InSiO3 (space group P-31m) / HLE16 / effective mass of electrons 0.38 m₀
Zn5Cd2MgS8 (space group P3m1) / AK13 / effective mass of electrons 0.33 m₀
KCs2Cl3 (space group P-3m1) / MS0 / effective mass of electrons 0.45 m₀
GaAl2PSb2 (space group Imm2) / DFT-r2SCAN / effective mass of electrons 0.20 m₀
SnHfSSe3 (space group P3m1) / TASK / effective mass of electrons 0.45 m₀
YNbO4 (yttrium niobate) (space group Cmc21) / DFT-r2SCAN / effective mass of electrons 1.50 m₀
Rb2SrSnS4 (space group I-42m) / DFT-PBEsol / effective mass of electrons 0.35 m₀
BaSr3Ca2O6 (space group C2/m) / HLE17 (remark: doubtful) / effective mass of electrons 0.62 m₀
ZnCdMg2S4 (space group P-4m2) / DFT-HSE06 / effective mass of electrons 0.23 m₀
NaIH6 (space group R-3m) / vdW-DF-C09 (remark: doubtful) / effective mass of electrons 0.26 m₀
PbCaBa2S4 (space group P2/m) / DFT (LDA) (remark: doubtful) / effective mass of electrons 0.45 m₀
Al4C2SSe (space group I-4) / DFT (LDA) / effective mass of electrons 0.31 m₀